Task: estimate the PBEsol result for W2Mo2Si7Ge in I4mm (at 1.5 GPa).
Answer: lowest Γ-point phonon frequency excluding acoustic modes (imaginary reported as negative) 153.4 cm^-1

Q: What does PBEsol give for Pt2LaSi in R-3m, no. 166?
A: The near-Fermi-level density of states (DOS, window half-width ≈ 0.2 eV) is 0.447 states/eV per atom, the ⟨vF⟩ is 6.169 10⁵ m/s, the isotropic shear modulus μ (Hill approximation) is 35.04 GPa, the Young's modulus E in the Hill approximation is 96.22 GPa, the second-order elastic constant C11 is 205.1 GPa and the second-order elastic constant C12 is 111.5 GPa.